First-principles data

- GaAl6As6Sb [R3m], Sb(Al)^0 center (site 4 of 6), 42-atom host supercell: DFT-r2SCAN average outward displacement of the defect's nearest neighbors 0.290 angstrom, maximum host-atom displacement 0.298 angstrom
- Ba8AgAs5 [I-4], V(Ba)^0 center (site 2 of 2), 28-atom host supercell: DFT-r2SCAN average outward displacement of the defect's nearest neighbors -0.017 angstrom, maximum host-atom displacement 3.333 angstrom
- PbSn3Te4 [Cmmm], Te(Sn)^0 center (site 1 of 2), 32-atom host supercell: DFT-r2SCAN average outward displacement of the defect's nearest neighbors 0.040 angstrom, maximum host-atom displacement 0.274 angstrom
- VSi2 [I4/mmm], Vac(Si)^0 center, 27-atom host supercell: DFT-r2SCAN average outward displacement of the defect's nearest neighbors 0.000 angstrom, maximum host-atom displacement 0.059 angstrom
- Ti2Sn2S5Se3 [Cm], neutral S vacancy (site 3 of 4), 24-atom cell: DFT-r2SCAN average outward displacement of the defect's nearest neighbors 0.232 angstrom, maximum host-atom displacement 0.386 angstrom
- Hg3As2Cl2 [P-1], V(As)^0 center, 35-atom host supercell: r²SCAN+D3(BJ) average outward displacement of the defect's nearest neighbors -0.368 angstrom, maximum host-atom displacement 2.207 angstrom
- Ga3Al5P8 [R3m], V(Ga)^0 center (site 3 of 3), 48-atom host supercell: DFT-r2SCAN average outward displacement of the defect's nearest neighbors -0.076 angstrom, maximum host-atom displacement 0.122 angstrom
- NbRuCoNi [Pmmm], V(Nb)^0 center, 32-atom host supercell: DFT-PBEsol average outward displacement of the defect's nearest neighbors -0.072 angstrom, maximum host-atom displacement 0.119 angstrom
- TaW3Se6Te2 [P-6m2], V(W)^0 center (next to 6 Se), 36-atom host supercell: r²SCAN+rVV10 average outward displacement of the defect's nearest neighbors 0.074 angstrom, maximum host-atom displacement 0.102 angstrom
- Ta4FePt [P4/mcc], neutral Pt vacancy, 24-atom cell: DFT-r2SCAN average outward displacement of the defect's nearest neighbors -0.045 angstrom, maximum host-atom displacement 0.072 angstrom
- Mg2ScSn [P4/mmm], Sc(Sn)^0 center, 32-atom host supercell: DFT-r2SCAN average outward displacement of the defect's nearest neighbors 0.003 angstrom, maximum host-atom displacement 0.048 angstrom
- Mg2Zn4S5Te [P3], V(Zn)^0 center (next to 4 S), 36-atom host supercell: DFT-r2SCAN average outward displacement of the defect's nearest neighbors -0.012 angstrom, maximum host-atom displacement 0.096 angstrom
- MgCdHgS3 [Cm], neutral Cd-on-Mg antisite (site 2 of 2), 24-atom cell: DFT-r2SCAN average outward displacement of the defect's nearest neighbors 0.075 angstrom, maximum host-atom displacement 0.096 angstrom
- Au13Ag3 [Amm2], Ag(Au)^0 center (site 7 of 7), 32-atom host supercell: DFT-r2SCAN average outward displacement of the defect's nearest neighbors -0.006 angstrom, maximum host-atom displacement 0.008 angstrom
- In8N3As5 [I-4m2], neutral N vacancy (site 1 of 2), 32-atom cell: DFT-r2SCAN average outward displacement of the defect's nearest neighbors 0.086 angstrom, maximum host-atom displacement 0.167 angstrom
- Ba3Au4 [R-3], V(Au)^0 center (site 2 of 3), 28-atom host supercell: DFT-r2SCAN average outward displacement of the defect's nearest neighbors 0.055 angstrom, maximum host-atom displacement 0.234 angstrom